Calculated properties

When the reaction APTES → C9H22NO3Si* + H* (by N-H scission, opening one of the surface's Si-O bonds; APTES = (3-aminopropyl)triethoxysilane) on methyl-functionalized amorphous SiO<sub>2</sub> (model of SiOCH) with 2.8 Si-CH<sub>3</sub>/nm² and 1.4 OH/nm² (in-plane cell area 1.45 nm², pressure of the gas 10 Pa) is calculated with transition-state theory on r2SCAN+rVV10 (remark: this method missed its lab check on sticking probabilities; one patch of a glass that a learned potential made; the product can fall back, so it assumes a further step that takes 1 s; the slab may have a lower form; with estimated vibrations), the log10 of the net rate per site in s⁻¹ at 150 °C, ignoring competing reactions is -8.3, the log10 of the net rate per site in s⁻¹ at 250 °C, ignoring competing reactions is -10.3, the log10 of the net rate per site in s⁻¹ at 350 °C, ignoring competing reactions is -11.6 and the log10 of the net rate per site in s⁻¹ at 450 °C, ignoring competing reactions is -12.6.